| Formula | Symmetry | Case | Theory | Remark | Effective mass of electrons [m0] | experimental value |
|---|---|---|---|---|---|---|
| tetragonal GeSiO4 | I-4 | - | PBE | - | 0.56 | - |
| hexagonal silica | P6_222 | - | TPSS | - | 0.52 | SiO2 (amorphous): electron mass = 0.5 m_e (film, tunnelling effective mass, thermally grown thin oxide, Fowler-Nordheim tunnelling) |
| orthorhombic Ba2TiPbO6 | Amm2 | - | PBE | - | 0.57 | - |
| rhombohedral Na2BiNbO6 | R3 | same cell size and shape as Na2TaNbO6 | PBE | - | 0.50 | - |
| SnSi3O8 | C2 | - | WC | - | 0.83 | - |
| orthorhombic YAlN2 | Pmmn | - | mBJ | doubtful | 0.42 | - |
| 2H-gallium phosphide | - | +0.8% [11-20] uniaxial strain | PBE | - | 0.18 | unstrained GaP (F-43m): electron mass = 0.254 m_e |
| orthorhombic Hf2SnGeO8 | Cmmm | +1% (001) biaxial strain | PBEsol | - | 0.33 | - |
| TiZrO4 | R-3m | - | r2SCAN | doubtful | 2.19 | - |
| monoclinic LuGaAl2O6 | Cm | - | PBEsol | - | 0.36 | - |
| MgZn4Se3Te2 | R3m | - | PW91 | - | 0.10 | - |
| Ga2AlPAs2 | P3m1 | - | LDA | - | 0.07 | - |